compound	case	method	remark	result
OH-terminated α-cristobalite SiO2(101) with 4.9 single Si-OH groups per nm²	band of the Hf-Cl stretch of Cl bonded to Hf (2 modes per cell) at the reacting site after the step O-HfCl3* + H2O2 → O-HfCl2(OOH)* + HCl (earlier: HfCl4 binds at O-H and loses Cl as HCl), in-plane cell area of 1.6 nm²	r2SCAN+rVV10	such values missed their lab check in r2SCAN+rVV10; the product may have lower forms; less sure, as it couples to atoms that were held	harmonic wavenumber of the band's lowest mode 332 cm-1; harmonic wavenumber of the band's highest mode 363 cm-1; harmonic wavenumber (as seen by a field normal to the surface) 363 cm-1; harmonic wavenumber (as seen by a field parallel to the surface) 350 cm-1
hydroxylated monoclinic HfO2(-111), with 2.3 terminal OH and 2.3 bridging OH per nm²	band of the O-H stretch of OH bonded to two Hf (2 modes per cell) at the reacting site before the step O-H* + RuCp2 → O-Ru(C5H5)* + CpH, 1.3 nm² cell	r2SCAN+rVV10	such values missed their lab check in r2SCAN+rVV10	harmonic wavenumber of the band's lowest mode 3754 cm-1; harmonic wavenumber of the band's highest mode 3764 cm-1